Computed values

* Ru2TaY in P4/mmm: DFT (r2SCAN) minimum Ta–Ru interatomic distance 2.72 Å, minimum Y–Ru interatomic distance 2.97 Å